* Hf2TiSe2Te4, neutral Hf vacancy in a sheet, 27-atom host supercell, chemical potentials taken from the elemental phases: DFT (LDA) (remark: doubtful: it includes the strain energy of another functional's geometry) formation energy 4.95 eV
* rhombohedral In4Al2P3As3 in R3, no. 146, neutral antisite P on the As sublattice (site 2 of 3), 24-atom host supercell, chemical potentials taken from the elemental phases: DFT-HSE06 (remark: doubtful: it includes the strain energy of another functional's geometry) formation energy -0.02 eV
* tetragonal RuRhCo in I4mm, no. 107, neutral Ru vacancy, 27-atom host supercell, chemical potentials taken from the elemental phases: PET-OMat-S (machine-learned potential) formation energy 1.84 eV
* Sc2CF2, neutral Sc vacancy in a sheet, 35-atom host supercell, chemical potentials taken from the elemental phases: DFT-PBEsol formation energy 7.36 eV
* CsCdZn3As3 in Pmm2, neutral Zn interstitial, 32-atom cell, from the pure elements: DFT-HSE06 formation energy 2.13 eV
* Ga4Al4TeSe7 in P3m1, neutral Ga vacancy (site 4 of 4), 48-atom cell, from the pure elements: DFT (LDA) (remark: doubtful: it includes the strain energy of another functional's geometry) formation energy 1.40 eV
* SrAu4Sn in F-43m, neutral Sn vacancy, 24-atom cell, from the pure elements: AM05 (remark: doubtful: it includes the strain energy of another functional's geometry) formation energy 0.60 eV
* BaPb2S3 in P-3m1, neutral Pb-on-S antisite (next to 6 Pb), 24-atom cell, from the pure elements: DFT-PBEsol formation energy 3.44 eV
* orthorhombic Mo4Fe3 in Cmmm, no. 65, neutral Mo vacancy (15-fold site), in the iron-rich limit, using a cell of 42 atoms: DFT-PBEsol (remark: doubtful) formation energy 3.57 eV
* V2Se3, neutral Se vacancy (site 1 of 3) in a sheet, 30-atom cell, V-rich: DFT-HSE06 (remark: doubtful: it includes the strain energy of another functional's geometry) formation energy 1.85 eV
* monoclinic Ga2AlSb3 in Cm, no. 8, neutral Ga vacancy, 36-atom host supercell, chemical potentials taken from the elemental phases: DFT-r2SCAN (remark: doubtful) formation energy 2.47 eV
* Sr2Ag4SbAs3 in P-4m2, neutral Sb interstitial, 30-atom cell, from the pure elements: DFT-PBEsol formation energy 1.93 eV
* ZnGa2O4 in Imma, neutral Ga vacancy (4-fold site), 28-atom cell, from the pure elements: PET-OMat-S (machine-learned potential) formation energy 7.84 eV
* orthorhombic Ti4ZnN2 in Cmcm, no. 63, neutral Ti vacancy (4-fold site), 42-atom host supercell, chemical potentials taken from the elemental phases: DFT-HSE06 (remark: doubtful: it includes the strain energy of another functional's geometry) formation energy 4.93 eV
* hexagonal Mg6AuBi2 in P-62m, no. 189, neutral antisite Bi on the Mg sublattice (10-fold site), 27-atom host supercell, chemical potentials taken from the elemental phases: DFT-HSE06 (remark: doubtful: it includes the strain energy of another functional's geometry) formation energy 1.38 eV
* tetragonal Ba4SrAu2O8 in I4/mmm, no. 139, neutral H at an interstitial site, 60-atom host supercell, chemical potentials taken from the elemental phases: SG4 (remark: doubtful: it includes the strain energy of another functional's geometry) formation energy 1.30 eV
* Y8PSe4S3 in R-3m, neutral P-on-Se antisite (site 1 of 2), 32-atom cell, from the pure elements: DFT-PBEsol formation energy 0.23 eV
* HfZrPd4In2 in P-6m2, neutral Zr vacancy, 32-atom cell, from the pure elements: DFT-PBEsol formation energy 3.27 eV
* TiRh4Al3 in P4/mmm, neutral Al vacancy (site 2 of 3), 32-atom cell, from the pure elements: DFT-PBEsol formation energy 2.46 eV
* rhombohedral LuScB2O6 in R-3, no. 148, neutral O vacancy, 40-atom host supercell, chemical potentials taken from the elemental phases: DFT-HSE06 (remark: doubtful: it includes the strain energy of another functional's geometry) formation energy 6.76 eV
* orthorhombic Sr2Bi3 in Pnna, no. 52, neutral Sr vacancy (site 2 of 2), in the bismuth-rich limit, using a cell of 40 atoms: DFT-r2SCAN (remark: doubtful) formation energy 0.82 eV
* tetragonal Sr2MgRhO6 in I4/m, no. 87, neutral O vacancy (4-fold site), 30-atom host supercell, chemical potentials taken from the elemental phases: vdW-DF2 (remark: not the ground state; doubtful: it includes the strain energy of another functional's geometry) formation energy 1.68 eV
* monoclinic CaBiO3 in C2/c, no. 15, neutral O vacancy (site 2 of 3), 40-atom host supercell, chemical potentials taken from the elemental phases: DFT-HSE06 (remark: doubtful: it includes the strain energy of another functional's geometry) formation energy 1.52 eV
* rhombohedral Ga3Al4P4As3 in R3m, no. 160, neutral Ga vacancy (site 3 of 3), 42-atom host supercell, chemical potentials taken from the elemental phases: DFT-HSE06 (remark: doubtful: it includes the strain energy of another functional's geometry) formation energy 4.49 eV
* monoclinic ordered Mg2.5Zn0.5In in C2/m, no. 12, neutral In vacancy, 32-atom host supercell, chemical potentials taken from the elemental phases: DFT-PBEsol formation energy 0.84 eV
* K2LiAlH6 in Fm-3m, neutral Li vacancy, 40-atom cell, from the pure elements: DFT-HSE06 (remark: doubtful: it includes the strain energy of another functional's geometry) formation energy 3.33 eV
* tetragonal SrRhGeSi2 in I4mm, no. 107, neutral Ge vacancy, 25-atom host supercell, chemical potentials taken from the elemental phases: r²SCAN+rVV10 formation energy 1.72 eV
* orthorhombic SrGa4O7 in Pmn21, no. 31, neutral Ga vacancy (site 1 of 2), 48-atom host supercell, chemical potentials taken from the elemental phases: DFT-PBEsol formation energy 8.15 eV
* cubic UV2 in Fd-3m, no. 227, neutral vanadium vacancy, in the vanadium-rich limit, using a cell of 24 atoms: DFT-PBEsol formation energy -0.50 eV
* trigonal TaWSSe3 in P3m1, no. 156, neutral W vacancy (next to 6 Se), 36-atom host supercell, chemical potentials taken from the elemental phases: r²SCAN+rVV10 formation energy 5.16 eV
* cubic Y2IrNi in Fm-3m, no. 225, neutral Ir vacancy, 32-atom host supercell, chemical potentials taken from the elemental phases: optB88-vdW (remark: doubtful: it includes the strain energy of another functional's geometry) formation energy 2.16 eV
* monoclinic Si7Ge4Sn3 in Cm, no. 8, neutral Sn vacancy (next to 3 Si and 1 Sn), 42-atom host supercell, chemical potentials taken from the elemental phases: DFT-r2SCAN (remark: doubtful) formation energy 2.80 eV